Computed values

InRu₅Sc₆ (space group Immm) was studied in DFT (r2SCAN), where its net spin moment equals 0.0 Bohr magnetons per atom. Within DFT (r2SCAN), Cd₄Cu₇Ge (space group P-1) is found to have a formation enthalpy of 0.1 eV per atom. Within DFT (r2SCAN), the (110) facet of CMoNb (space group Fdd2) is found to have a γ_surf of 2.9 J m⁻². InMg₂O₆Sb (space group R3) was studied in DFT (r2SCAN), where its G equals 88 GPa and its Young modulus equals 224 GPa.